Calculated properties

InGa3O6 (R3), -2.4% biaxial strain in the (0001) plane, other dimensions held by PBE0@PBE → calculated electronic band gap 5.03 eV; vs lab value: (In0.25Ga0.75)2O3 (alloy): band gap 4.55 eV (PLD film)